cubic TaRuBi [No. 216] by DFT (PBEsol) (remark: doubtful) → static relative permittivity 36
tetragonal TaNbSn [No. 107] by HSE06 hybrid DFT → computed band gap 0.0 eV